| compound | space group | theory | max-to-min anisotropy ratio of the phonon thermal conductivity at 600 K from HSE06 BTE calculations | HSE06 Boltzmann-transport lattice thermal conductivity κ_l along the poorest-conducting direction at 600 K [W/m-K] | mean relative phonon linewidth at 600 K (BTE, HSE06) [%] | HSE06 lattice thermal conductivity κ_lat at 600 K, averaged over x, y and z [W/m-K] |
|---|---|---|---|---|---|---|
| SrCa5O6 | C2/m | Boltzmann equation in the hybrid HSE06 | 1.22 | 3.64 | 5.06 | 4.05 |